Simulation summary

- nickel thiogallate [C2/m, monoclinic], +1.5% uniaxial strain parallel to [010]: rev-vdW-DF2 largest spin moment on one atom 1.081 μB, energy relative to the unstrained cell 1.273 meV/atom, uniaxial stress, positive in tension 1.484 GPa
- BaMgSe₂ [R-3m, rhombohedral], at p = 4 GPa: MACE-MPA-0 (machine-learned potential) lowest optical phonon at the zone centre (negative if imaginary) 106.5 cm⁻¹